First-principles data

| Crystal | System | Theory | Remark | Result |
|---|---|---|---|---|
| amorphous Si$_{40}$O$_{70}$ cell representing SiOₓ at x = 1.75 | one N2 molecule, at one cell's bottleneck, in a ring of 8 Si and 8 O atoms, centred 2.34 Å from the nearest atom of the undisturbed glass, closest contact N to O 2.64 Å, at the transition state | r2SCAN+rVV10 | the glass is a bond-switching model | net Bader charge on the molecule -0.01 e; internuclear distance of the molecule's bond 1.111 Å; maximum atomic displacement of the glass 0.33 Å; glass strain energy 0.17 eV |
| amorphous In-Ga-Zn oxide (In:Ga:Zn = 1:4:1) | Ga atom (bonded to 5 O; 2.42 Å from the defect) at interstitial H (charge +1; as a hydroxyl; nearest metals Ga at 2.4 Å, Zn at 2.5 Å, In at 2.6 Å, In at 2.8 Å and Zn at 3.4 Å) | LAK on r2SCAN geometries | such values missed their lab check; a learned potential made the glass | ⁷¹Ga C_Q 18.0 MHz |
| F⁻-mediated Si–Si scission of Si(OH)$_{3}$-Si(GeH$_{3}$)$_{3}$ (a cluster representing SiGe) in aqueous medium | with 3 extra explicit water molecules and 1 M etchant, via an associative route | ωB97M-V/C-PCM//B3LYP-D4 | this method missed its lab check | G(reactant complex) − G(separated reactants) at 25 °C 7.2 kJ mol⁻¹; activation free energy from the separated reactants to the first transition state (Si–F bond formation) at 25 °C 40.0 kJ mol⁻¹; Gibbs free energy of the first intermediate (adduct) relative to the separated reactants at 25 °C 24.6 kJ mol⁻¹; free energy of the second transition state (Si–Si bond breaking) with respect to the isolated reactants at 25 °C 24.2 kJ mol⁻¹; Gibbs free energy of the second intermediate (bond cleaved, new group on the central atom) relative to the separated reactants at 25 °C -10.7 kJ mol⁻¹; relative Gibbs energy of the third transition state (hydrogen transfer, 25 °C, separated reactants = 0) 12.0 kJ mol⁻¹ |
| Cl diffusion along the coincidence interface of Mo(110) with Ti(0001) | matched at 15:14 surface cells, rotated by 0.4°, Ti strained by 1.4% and -0.6% | r2SCAN | this method missed its lab check; an idealized interface; metastable, as the host can rebuild around the defect; the defect probably lies lower away from the interface; not relaxed in its magnetic state; the interface's composition is only metastable; a lower structure of the clean boundary exists | migration activation energy E$_{m}$ of interstitial(cy) Cl parallel to [1$\bar{1}$2] 1.52 eV |
| a-InGaO (In:Ga = 1:5) | O atom (bonded to 2 In and 2 Ga; 3.36 Å from the defect) at interstitial H (charge -1; as H on metal; nearest metals Ga at 1.5 Å, In at 2.3 Å, Ga at 2.3 Å, Ga at 3.5 Å and Ga at 3.5 Å) | r2SCAN | such values missed their lab check; a learned potential made the glass; usually not the lowest form at this charge; includes a lasting rearrangement of the glass | ¹⁷O C_Q 2.33 MHz; quadrupole asymmetry parameter η 0.69 |
| amorphous In-Zn oxide (In:Zn = 5:1) | O atom (bonded to 4 In; 2.92 Å from the defect) at an O vacancy (charge +2; the missing O was bonded to 3 In; nearest metals In at 2.5 Å, In at 2.6 Å, In at 2.6 Å, In at 3.4 Å and In at 3.4 Å) | r2SCAN | such values missed their lab check; a learned potential made the glass; the sign means little, as η is near 1 | ¹⁷O C_Q 3.74 MHz; quadrupole asymmetry parameter η 0.93 |
| Ge-substituted 2H-WS$_{2}$ (P63/mmc, 2.08% of S replaced, N_Ge = 7.7×10²⁰ cm⁻³) | bulk, supercell with neutral dopants, fixed undoped r2SCAN+rVV10 lattice, Wyckoff site symmetry 3m, spin-orbit coupling omitted | r2SCAN on r2SCAN+rVV10 geometries | not checked against measurements; another form is close in energy, and other methods may prefer it; its carriers are neither clearly free nor bound | height of the conduction valley at 0.25 of the K-to-H distance above the conduction band minimum in the pristine host 0.169 eV; Δ energy of the conduction valley 0.25 of the way from K to H above the CBM, doped vs. undoped 0.029 eV |
| amorphous In-Ga-Zn oxide (In:Ga:Zn = 2:3:1) | O atom (bonded to 2 In and 1 Ga at 1.84 to 2.20 Å), defect-free, quenched sample 5 | r2SCAN with semicore states | such values missed their lab check; a learned potential made the glass | ¹⁷O C_Q 5.16 MHz |
| Al-vacancy defect near the interface of pseudomorphically strained Al$_{0.5}$Ga$_{0.5}$N on GaN(0001) | 1.0 Å into the Al$_{0.5}$Ga$_{0.5}$N from interface 2, the N-face (000$\bar{1}$) of GaN against Al$_{0.5}$Ga$_{0.5}$N, site bonded to 4 N | TASK | one site in one model; shallow levels aren't counted; the defect moves or rebonds away from this site | thermodynamically stable charge state for E$_{F}$ at the GaN valence band maximum 3 e; thermodynamically stable charge state at E$_{F}$ = E$_{CBM}$ in GaN -3 e |
| a single Mg adatom at a B step (with a triangular microfacet) of Ir(111) | - | transition-state theory on PBEsol with r2SCAN+rVV10's prefactor | the same calculation in r2SCAN+rVV10 missed its lab check on barriers | rate constant k(25 °C) per path for hops along the step's lower edge 3.6e+07 s⁻¹; rate constant k(100 °C) per path for hops along the step's lower edge 3.3e+08 s⁻¹; rate constant k(250 °C) per path for hops along the step's lower edge 4.3e+09 s⁻¹; rate constant k(400 °C) per path for hops along the step's lower edge 1.8e+10 s⁻¹ |
| Pt(111), with a quarter layer of O in fcc hollows (2×2) | Pt atom (in C9H15Pt; bonded to 8 C) of the adsorbed product of the step Pt(MeCp)Me3 → C9H15Pt* + H* (Pt(MeCp)Me3 dissociates at a C-H bond of the ring's methyl), coverage 0.94 per nm² | RPBE ΔSCF on r2SCAN+rVV10 geometries | not checked against measurements; the program warned about the relaxation's electronic state; the product may have lower forms; less sure for a transition metal in a compound | core-level Pt 4f7/2 binding-energy shift (relative to Pt bonded to 8 C in gaseous Pt(MeCp)Me3, after adding the adsorbate-free surface's work function) -0.30 eV |
| amorphous Al$_{2}$O$_{3}$/amorphous InGaZnO$_{4}$ heterostructure | O atom (bonded to 3 Al at 1.78 to 1.89 Å; 2.9 Å from the defect's centre; 5.3 Å into the amorphous Al2O3 from the other interface) at an O vacancy with added Cl (charge +1; 5.2 Å into the amorphous Al2O3 from the interface) in a stack | r2SCAN ΔSCF on HSE06 geometries | atoms' shifts narrowly missed their lab check; one small model of the interface | O 1s core-level shift relative to the same atom in the defect-free structure 0.71 eV |